When Ba3LaAu4 (P4/mmm) is calculated with HSE, the density of states N(E) averaged over approximately E_F ± 0.2 eV is 0.606 states/eV per atom.
When ZrTiVN₃ (P3m1) (under biaxial strain of +0.8% in the (0001) plane) is calculated with r²SCAN, the density of states N(E) averaged over approximately E_F ± 0.2 eV is 0.520 states/eV per atom, the strain-induced change in total energy is 1.795 meV/atom and the average of the two in-plane principal stresses (tension taken as positive) is 3.599 GPa.